Computed values

Compound; Space group; System; Theory; Remark; Result
WC-type niobium nitride; -; (0001) biaxial strain, ε∥ = +3%, ε⊥ = 0; MACE-MPA-0 (machine-learned potential); -; "ΔE vs. the undeformed cell 52.32 meV per atom; mean biaxial stress (tension positive) 23.59 GPa"
ZnCdMgTe3; P3m1; -; PBE+D3; -; formation energy -0.5 eV atom⁻¹
antiperovskite ZnCo3C; -; -; PBE; -; "density of states within about 0.2 eV of the Fermi energy 0.767 states/eV per atom; DOS spin polarization near EF -60.16 %; max. atomic spin moment ms 0.400 μ_B"
Pb4Li9; P6_3/mmc; -; MACE-MPA-0 (machine-learned potential); without LO-TO splitting; ω_max(Γ) 335 cm-1
K4SbVO6; P3; -; HSEsol; -; theoretical energy gap 2.8 eV
Cd3SeTe2; Imm2; biaxial ε∥ = +2.25%, (001) plane; PBE; -; average volume per atom 35 Å^3/atom
BiAgCl4; C2/m; -; PBE+D3(BJ); doubtful; directional harmonic mean hole mass ⟨1/mh*⟩⁻¹ 1.979 m₀
TiGeO4; F-43m; -; MS2; doubtful: it includes the strain energy of another functional's geometry; formation energy -2.3 eV atom⁻¹
NiCo5Ti4; P4/mmm; biaxial ε∥ = +1%, (110) plane; r2SCAN; -; "density of states within about 0.2 eV of the Fermi energy 0.711 states/eV per atom; DOS spin polarization near EF -3.89 %; max. atomic spin moment ms 1.641 μ_B"
Sn4Si3C; Pm; -; LDA; -; theoretical energy gap 0.0 eV
NiCo3Fe4; P4/mmm; applied [100]–[001] shear of +3.38%; PBEsol; -; "density of states within about 0.2 eV of the Fermi energy 0.952 states/eV per atom; DOS spin polarization near EF -69.08 %; max. atomic spin moment ms 2.759 μ_B; ΔE vs. the undeformed cell 5.465 meV per atom; shear stress component 4.646 GPa"
Hg6SSe5; R3; -; r2SCAN; -; average volume per atom 29 Å^3/atom